Task: estimate the GGA-PBEsol result for orthorhombic RbGeCl3 (Cmcm, orthorhombic).
Answer: hole mass (harmonic mean over directions) 0.502 m_e, shear modulus (Hill average) 12.34 GPa, Young's modulus (Hill average) 32.04 GPa, energy relative to the R-3 structure -0.05 meV/atom and Poisson's ratio (Hill average) 0.298

Q: What does AM05+U give for K2CdTiO4 (I-4) (+3.38% shear strain between [001] and [110])?
A: The computed band gap is 3.07 eV.

Q: What does DFT-LDA give for hexagonal Li6AsBi (P-6m2, hexagonal)?
A: The volume is 17.5 Å³/atom.

In experiments on unstrained SbSeI (Pnma), the band gap is 1.7 eV.
Q: What does HSE06@PBE give for orthorhombic SbSeI (Pnma, orthorhombic) (+1.5% (001) biaxial strain)?
A: The computed band gap is 1.99 eV.

Task: estimate the r2SCAN+SOC result for rhombohedral hafnium gallium carbide Hf2GaC (R3m, rhombohedral).
Answer: volume 16.2 Å³/atom

Task: estimate the r²SCAN result for monoclinic indium gallium aluminum arsenide In4GaAlAs6 (Cm, monoclinic) (+0.8% (001) biaxial strain).
Answer: longest distance from In to its first shell of neighbours 2.645 Å and strain normal to the (001) plane -0.484 %

Task: estimate the GGA-PBEsol result for tetragonal Ag2FeCuSb2O8 (P-4, tetragonal).
Answer: elastic constant C44 7.36 GPa, largest spin moment on one atom 3.457 μB, Poisson's ratio (Hill average) 0.407, longitudinal speed of sound in a polycrystal 3.332 km/s, transverse speed of sound in a polycrystal 1.318 km/s and elastic Debye temperature 182.4 K

Q: What does HSE give for orthorhombic BaCa2Sn intermetallic (Cmcm, orthorhombic)?
A: The bulk modulus is 23 GPa.

Q: What does HSE give for trigonal BaSi2 (uniaxially strained by -1% along [1-100])?
A: The density of states within about 0.2 eV of the Fermi level is 0.207 states/eV per atom and the mean Fermi velocity is 6.749 10⁵ m/s.

Task: estimate the HSE result for monoclinic Mg4HgPbSe4Te2 (Cm, monoclinic).
Answer: lattice constant a 7.622 Å, lattice constant b 13.77 Å, lattice constant c 7.014 Å, density 4.854 g/cm³, mean distance to the nearest neighbour 2.646 Å and β of the conventional cell 90.88 °

Task: estimate the r2SCAN+D3(BJ) result for triclinic C20H46N2O2Zn2 (P-1, triclinic) (remark: doubtful: the cell isn't fully relaxed).
Answer: mean electron effective mass 1.13 m_e

Q: What does BEEF-vdW give for hexagonal Pt2Si (under +2.25% shear between [1-100] and [0001])?
A: The density of states within about 0.2 eV of the Fermi level is 0.220 states/eV per atom, the energy relative to the unstrained cell is 2.052 meV/atom and the shear stress is 1.938 GPa.

Q: What does MACE-MPA-0 (machine-learned potential) give for orthorhombic cadmium tin magnesium oxide Cd2SnMgO4 (Imm2, orthorhombic) (remark: without LO-TO splitting)?
A: The highest zone-center phonon frequency is 523 cm-1.

Q: What does GGA-PBEsol give for V4Co5Sb5 (I-4) (-1% biaxial strain in the (100) plane) (remark: doubtful)?
A: The hole mass (harmonic mean over directions) is 1.658 m_e.

Q: What does r²SCAN give for hexagonal scandium sulfide Sc2S (P63mc, hexagonal) (3 GPa)?
A: The lattice constant a is 3.499 Å, the lattice constant c is 11.35 Å, the density is 3.367 g/cm³, the mean distance to the nearest neighbour is 2.536 Å, the shortest distance from S to its first shell of neighbours is 2.535 Å and the longest distance from S to its first shell of neighbours is 2.538 Å.

Task: estimate the r²SCAN result for LaAg2O4 (I41/a) (-0.75% biaxial strain in the (001) plane).
Answer: energy relative to the unstrained cell 1.021 meV/atom and mean in-plane stress, positive in tension -1.357 GPa

Task: estimate the r2SCAN+SOC result for UMo4Al8 (I4/mmm).
Answer: density of states within about 0.4 eV of the Fermi level 0.865 states/eV per atom, largest spin moment on one atom 1.678 μB and largest orbital moment on one atom, in size 2.110 μB

Q: What does PBEsol+D3 give for trigonal Al6Se5S (P3m1, trigonal) (-1.5% (0001) biaxial strain)?
A: The mean electron effective mass is 0.53 m_e.

Task: estimate the GGA-PBEsol result for hexagonal MoCo7 intermetallic (P-6m2, hexagonal).
Answer: elastic constant C44 115.7 GPa, Poisson's ratio (Hill average) 0.287, longitudinal speed of sound in a polycrystal 6.633 km/s, transverse speed of sound in a polycrystal 3.627 km/s and elastic Debye temperature 545.7 K

In the lab, Gd2O3 (Ia-3) shows a refractive index of 1.82 (at 5000 nm).
Q: What does HSE06+BSE give for A-type Gd2O3 (remark: doubtful: the k-points may have missed a band edge, or a crossing of bands)?
A: The energy of the lowest bright exciton is 5.279 eV and the refractive index at 589 nm with excitons is 2.098.

Q: What does optB88-vdW give for monoclinic SnGeO3 (P21/m, monoclinic)?
A: The computed band gap is 1.90 eV.

Task: estimate the PET-OMAD-S (machine-learned potential) result for trigonal ordered In0.25Ga0.75Sb0.5As0.5 (P3m1, trigonal).
Answer: shear modulus (Hill average) 25.08 GPa, Young's modulus (Hill average) 64.47 GPa, elastic constant C11 80.54 GPa, elastic constant C12 35.78 GPa, elastic constant C13 27.37 GPa and elastic constant C33 111.2 GPa

Q: What does GGA-PBEsol give for tetragonal magnesium copper zinc selenide MgCuZn2Se4 (I-42m, tetragonal) (uniaxially strained by -2% along [100])?
A: The volume is 22.6 Å³/atom.

Task: estimate the r²SCAN result for tetragonal AgIn5 intermetallic (I4/mcm, tetragonal).
Answer: volume 24.9 Å³/atom

Q: What does HSE give for orthorhombic zinc manganese oxide Zn3MnO4 (Pmmm, orthorhombic)?
A: The net magnetic moment is 0.00 μB/atom.

Task: estimate the GGA-PBEsol result for Cs2Cu2HfSe4 (C222) (remark: doubtful).
Answer: hole mass (harmonic mean over directions) 1.552 m_e

Q: What does SevenNet-l3i5 (machine-learned potential) give for monoclinic ordered Cs0.75K0.25O2 (C2, monoclinic) (remark: without LO-TO splitting)?
A: The highest zone-center phonon frequency is 1139 cm-1.

Task: estimate the CAM-B3LYP result for monoclinic lithium cobalt oxide Li4Co7O16 (P21, monoclinic).
Answer: volume 9.5 Å³/atom

Q: What does MACE-MPA-0 (machine-learned potential) give for orthorhombic rubidium praseodymium cadmium selenide RbPrCdSe3 (Cmcm, orthorhombic)?
A: The formation energy is -1.36 eV/atom.

Task: estimate the rVV10 result for triclinic C15H26O3S (P1, triclinic) (1.5 GPa) (remark: doubtful).
Answer: hole mass (harmonic mean over directions) 5.321 m_e

Q: What does GGA-PBEsol give for Fe2Co2Al3Si (P4/mmm) (+1% uniaxial strain along [001])?
A: The net magnetic moment is 0.03 μB/atom.

Q: What does MS-B86bl give for tetragonal Ti2NbMn3 intermetallic (P4/mmm, tetragonal)?
A: The reflectance at 589 nm is 56.77 %, the refractive index at 589 nm is 5.171, the extinction coefficient at 589 nm is 3.125, the refractive index at 193 nm is 0.726 and the extinction coefficient at 193 nm is 2.600.